cubic CdTe (space group F-43m) (under [100] uniaxial tensile stress) was studied in DFT-r2SCAN, where its distance between the Cd-Te neighbours that the load stretches most (at 0% tensile strain) equals 2.838 Å, its distance between the Cd-Te neighbours that the load stretches most (at 1% tensile strain) equals 2.840 Å, its distance between the Cd-Te neighbours that the load stretches most (at 2.5% tensile strain) equals 2.843 Å, its distance between the Cd-Te neighbours that the load stretches most (at 5% tensile strain) equals 2.850 Å, its distance between the Cd-Te neighbours that the load stretches most (at 7.5% tensile strain) equals 2.858 Å and its distance between the Cd-Te neighbours that the load stretches most (at 10% tensile strain) equals 2.868 Å.